| Crystal | Space group | System | Method | Remark | Surface energy [J/m²] |
|---|---|---|---|---|---|
| Y2GaAs | Cmcm | (111) surface | r2SCAN+rVV10 | - | 1.10 |
| SbTeSe3 | P21/m | (010) surface | r2SCAN+rVV10 | perhaps lowered by a distortion | 0.16 |
| AgCuHgGeTe4 | I-4 | (121) surface | r2SCAN+rVV10 | - | 0.46 |
| hcp scandium | - | (20-23) surface | r²SCAN | - | 1.30 |
| tetragonal ErCo2Si2 | I4/mmm, #139 | (103) surface, no spin | r²SCAN | - | 2.00 |
| D022 TaPd3 | I4/mmm, #139 | (114) surface | r²SCAN | - | 2.26 |
| tetragonal ScTiN2 | P4/mmm, #123 | (102) surface | r²SCAN | - | 2.53 |
| orthorhombic NbSn2 | Fddd, #70 | (011) surface | r²SCAN | - | 1.07 |
| PdNb2O6 | C2/c | (100) surface | r2SCAN+U+rVV10 | perhaps lowered by a distortion | 0.82 |
| orthorhombic FeZn2 | Cmcm, #63 | (130) surface | r²SCAN | - | 1.34 |
| TiPd5Si | P4/mmm | (112) surface | r²SCAN | - | 1.62 |
| monoclinic In31ZrTe16S32 | Cm, #8 | (20-1) surface | r2SCAN+rVV10 | - | 0.50 |
| orthorhombic Pd3Sn2Sb | Cmcm, #63 | (100) surface | RPBE | - | 0.69 |
| TlBaAg2Te4 | I4mm | (105) surface | r²SCAN | - | 0.30 |
| tetragonal SrAg2Au | I4/mmm, #139 | (114) surface | r²SCAN | perhaps lowered by a distortion | 0.35 |
| hexagonal YZrNi8B2 | P6/mmm, #191 | (10-11) surface, no spin | r²SCAN | - | 2.31 |
| monoclinic U2Pt3Al | C2/m, #12 | (310) surface | r²SCAN | - | 1.23 |
| tetragonal Pt8Cd | I4/mmm, #139 | (100) surface | r²SCAN | - | 1.82 |
| YCo(CN)6 | P63/mmc | (10-10) surface, no spin | r²SCAN | - | 0.67 |
| monoclinic Sc3ZrO | Cm, #8 | (11-1) surface | r²SCAN | - | 1.50 |
| orthorhombic CaTi2SnO6 | Amm2, #38 | (010) surface | r²SCAN | - | 0.99 |
| monoclinic AgAuTe | C2/m, #12 | (011) surface | r²SCAN | - | 0.30 |
| tetragonal Nb4FeP | I422, #97 | (101) surface | r²SCAN | - | 2.49 |
| orthorhombic V4SiC2 | Cmcm, #63 | (001) surface | r²SCAN | - | 2.61 |